Simulation summary

When a C(O)-N(O) pair in monoclinic zirconium oxide [No. 14] (charge 0, spin 1/2, on the O site with 4 Zr at a mean 2.21 Å and the O site with 3 Zr at a mean 2.09 Å, about C1 symmetry, nucleus: Zr with 6 O at 2.07 to 2.31 Å and 1 C at 2.41 Å, 3.69 Å from the atom with the most spin) is calculated with r²SCAN on HSE06 geometries (remark: this charge is never the stable one; the isotropic part lacks core polarization; in a test radical the isotropic part was over 25% off the all-electron value), the b(⁹¹Zr) (axial hf coupling, A∥ = a + 2b) is -6.00 MHz.